| Compound | Case | Theory | Remark | Result |
|---|---|---|---|---|
| acac loss from adsorbed Ir(acac)(CO)₂, giving Ir(CO)₂* and acac*, over Ir(111) at a precoverage of 6.2 CH₃ per nm² | 1.61 nm² cell, acac: acetylacetonate | harmonic transition-state theory on optB88-vdW//rev-vdW-DF2 | the same calculation in rev-vdW-DF2 missed its lab check on clean surfaces' barriers; DFT didn't follow the whole path; may be too fast, as any rise to the separated fragments isn't counted | log10 k_fwd (s⁻¹) at 200 °C -8.4; log10 k_fwd (s⁻¹) at 300 °C -4.6; log10 k_fwd (s⁻¹) at 400 °C -2.0; decadic logarithm of the reactive sticking coefficient at 300 °C in the absence of blocking by the layer -10.1 |
| the reaction N2H4* → NH2NH* + H* on Mo(110) precovered with 1.8 CH2CHCHCH2 per nm² | 1.12 nm² cell | harmonic transition-state theory on rev-vdW-DF2 | this method missed its lab check on clean surfaces' barriers; the layer has a lower arrangement that the search missed | log10 k_fwd (s⁻¹) at 200 °C 9.9; log10 k_fwd (s⁻¹) at 300 °C 10.5; log10 k_fwd (s⁻¹) at 400 °C 10.9; log10 of the reverse rate coefficient in s⁻¹ per surface site at 300 °C, for unit coverages of the reacting species -2.1 |
| the reaction PFO* → PO* + F* on Rh(100) | - | harmonic transition-state theory on RPBE//rev-vdW-DF2 | - | log10 k_fwd (s⁻¹) at 200 °C 3.6; log10 k_fwd (s⁻¹) at 300 °C 5.3; log10 k_fwd (s⁻¹) at 400 °C 6.5; log10 of the reverse rate coefficient in s⁻¹ per surface site at 300 °C, for unit coverages of the reacting species 3.7 |
| reaction Ru(PhEt)(chd)* + O* → Ru(PhEt)* + cyclo[CH(O)CH2CH2CHCHCH]* on Ru(10-15) | PhEt: ethylbenzene, chd: 1,3-cyclohexadiene | harmonic transition-state theory on rev-vdW-DF2 | this method missed its lab check on barriers; a bond is so stretched that an adsorbate may be little more than its pieces; an adsorbate's ring lies on the surface, and has nearly left its metal; the saddle is only one stage's, and another may be higher; the barrier may be too low, as DFT didn't follow the whole path; the barrier may be far too high, as the path may not begin at the reactant's lowest pose; the path may not begin at the reactant's pose; DFT didn't follow the whole path; the saddle is mainly another motion than the bond's breaking | log10 of the forward rate constant in s⁻¹ at 200 °C, per site at unit coverages -17.0; log10 of the forward rate constant in s⁻¹ at 300 °C, per site at unit coverages -11.9; log10 of the forward rate constant in s⁻¹ at 400 °C, per site at unit coverages -8.3 |
| SiH₂Cl₂* → SiHCl₂* + H* on the Si-terminated CoSi₂(111) surface with 3.4 acac/nm² preadsorbed | 1.49 nm² cell, acac: acetylacetonate | harmonic transition-state theory on rev-vdW-DF2 | this method missed its lab check on clean surfaces' barriers; the surface itself rearranges; the layer rearranges into a lower form than its reference; an adsorbed state may be short-lived; the layer has a lower arrangement that the search missed; counts from the reactant's rearranged layer; the top may be too high, as its layer is in a higher form than the reactant's | log10 k_fwd (s⁻¹) at 200 °C 2.3; log10 k_fwd (s⁻¹) at 300 °C 4.1; log10 k_fwd (s⁻¹) at 400 °C 5.3 |
| the reaction Al(N(CH3)2)2* → Al(N(CH3)2)* + N(CH3)2* on Al/Cu-terminated θ-CuAl2(101) | - | harmonic transition-state theory on optB88-vdW//rev-vdW-DF2 | the same calculation in rev-vdW-DF2 missed its lab check on barriers; the surface itself rearranges | log10 k_fwd (s⁻¹) at 200 °C 9.4; log10 k_fwd (s⁻¹) at 300 °C 10.1; log10 k_fwd (s⁻¹) at 400 °C 10.6; log10 of the reverse rate coefficient in s⁻¹ per surface site at 300 °C, for unit coverages of the reacting species 9.1 |
| the reaction SiH2Cl2* → SiHCl2* + H* on Ni/Si-terminated NiSi(111) precovered with 1.3 iPr-amd per nm² | 1.54 nm² cell, iPr-amd: N,N'-diisopropylacetamidinate | harmonic transition-state theory on RPBE//rev-vdW-DF2 | the saddle is mainly another motion than the bond's breaking; the reactant is unbound in this method, so this means little | log10 k_fwd (s⁻¹) at 200 °C 6.2; log10 k_fwd (s⁻¹) at 300 °C 7.1; log10 k_fwd (s⁻¹) at 400 °C 7.8 |
| the reaction Ru(PF3)3* → Ru(PF3)2* + PF3* on Al/Ru-terminated RuAl(110) | - | harmonic transition-state theory on rev-vdW-DF2 | this method missed its lab check on barriers | log10 k_fwd (s⁻¹) at 200 °C 11.0; log10 k_fwd (s⁻¹) at 300 °C 11.3; log10 k_fwd (s⁻¹) at 400 °C 11.6 |
| the reaction SiHBr* → SiH* + Br* on Si-terminated HfSi(210) (axes b < c < a) | - | harmonic transition-state theory on r2SCAN+rVV10//rev-vdW-DF2 | the same calculation in rev-vdW-DF2 missed its lab check on barriers | log10 k_fwd (s⁻¹) at 200 °C 12.2; log10 k_fwd (s⁻¹) at 300 °C 12.3; log10 k_fwd (s⁻¹) at 400 °C 12.3; log10 of the reverse rate coefficient in s⁻¹ per surface site at 300 °C, for unit coverages of the reacting species 11.0 |